Calculated properties

At the r2SCAN+D3(BJ) level, the (11-20) surface of NaIBr2 (P63/mmc) (6.9 Å film) shows a surface energy of 0.18 J/m2.
According to PET-OMat-S (machine-learned potential), the (100) surface of TaCo2Al5 (I4/mmm) (7.8 Å film) has a surface energy of 2.01 J/m2.
According to rMS-RPBEl, the (10-10) surface of Pd3Cu (P63/mmc) (9.3 Å film) (remark: doubtful: it includes the strain energy of another functional's geometry) has a surface energy of 1.43 J/m2.
According to HSE06, a (11-20)-oriented GaAgTe2 surface (R3m) (11.1 Å film) (remark: doubtful: it includes the strain energy of another functional's geometry) has a surface energy of 0.08 J/m2.